Computed values

At the r2SCAN level, the Hf-Ti-Ta compound HfTi2Ta (P4/mmm) shows a total magnetic moment per atom of 0.00 Bohr magnetons per atom.
At the r2SCAN level, AgGaSe2O6 (Pnma) shows a calculated min. direct gap of 3.57 eV.
At the r2SCAN level, the Ta-Fe compound TaFe4 (I4/m) shows an intensity reflection coefficient at 450 nm of 53 %, an intensity reflection coefficient at 550 nm of 53 %, an intensity reflection coefficient at 633 nm of 53 % and an intensity reflection coefficient at 650 nm of 53 %.
According to r2SCAN, the Ta-Fe-Ru compound TaFe4Ru (F-43m) has an electric field gradient Vzz at Ta of 0.00 ×10²¹ V/m², an electric field gradient Vzz at Fe of -5.15 ×10²¹ V/m², a Fe quadrupolar asymmetry parameter ηQ of 0.00 and an electric field gradient Vzz at Ru of 0.00 ×10²¹ V/m².